DFT results

formula; symmetry; system; theory; remark; result
Zn2ZrMg; -; (110)-oriented film, ~9 Å thick, outermost Mg replaced by Ag; HISS; -; DOS near EF (about ±0.2 eV) 0.521 states/eV per atom
tetragonal CuNi; No. 141; -; DFT (r2SCAN); -; "DOS near EF (about ±0.2 eV) 1.323 states/eV per atom; mean Fermi velocity ⟨vF⟩ 1.675 10⁵ m/s"
Ca2Ru3O8; C2/m; (110) surface, 9.9 Å film; DFT (r2SCAN); -; "DOS near EF (about ±0.2 eV) 0.282 states/eV per atom; maximum atom-resolved spin moment 1.171 μ_B"
monoclinic Al8Mo3; No. 12; (100) slab, 9.0 Å slab; DFT (r2SCAN); -; DOS near EF (about ±0.2 eV) 0.520 states/eV per atom
hexagonal caesium graphite (CsC8); No. 191; -; rSCAN; -; DOS near EF (about ±0.2 eV) 0.206 states/eV per atom
Au2Zn3; Fdd2; (100) surface, 6.9 Å film; AM05; -; DOS near EF (about ±0.2 eV) 0.246 states/eV per atom
hexagonal Zr4Mg3; No. 176; (0001) slab, 5.0 Å slab; rev-vdW-DF2; -; DOS near EF (about ±0.2 eV) 1.216 states/eV per atom
LaAgAsF; -; (100) film, about 8 Å thick (on the ordered crystal's own axes), with Cl for the outermost F; WC; -; DOS near EF (about ±0.2 eV) 0.260 states/eV per atom
tetragonal Mo5W4Ta; No. 123; (110) slab, 8.9 Å slab; hybrid DFT (HSE06); doubtful; DOS near EF (about ±0.2 eV) 0.534 states/eV per atom
tetragonal Sn3GaSc2; No. 141; (101) slab, 8.2 Å slab; hybrid DFT (HSE06); -; DOS near EF (about ±0.2 eV) 0.469 states/eV per atom
tetragonal Al4RhIr3; No. 139; -; SCAN+rVV10; -; DOS near EF (about ±0.2 eV) 0.273 states/eV per atom
tetragonal Pd5Sc4Y; No. 123; -; SOGGA; -; DOS near EF (about ±0.2 eV) 0.616 states/eV per atom
La2Ni3Si2; C2/m; -; DFT-PBEsol; -; DOS near EF (about ±0.2 eV) 0.707 states/eV per atom
monoclinic InAgKCl6; No. 5; (100) slab, 13.8 Å slab; DFT (LDA); -; DOS near EF (about ±0.2 eV) 0.567 states/eV per atom
tetragonal Ti6C2N; No. 136; (100) slab, 5.0 Å slab; DFT (r2SCAN); -; DOS near EF (about ±0.2 eV) 0.959 states/eV per atom
tetragonal Co3Si; No. 140; (101) slab, 8.0 Å slab; DFT-PBEsol; -; "DOS near EF (about ±0.2 eV) 1.219 states/eV per atom; DOS spin polarization near EF -59.73 %; maximum atom-resolved spin moment 1.657 μ_B"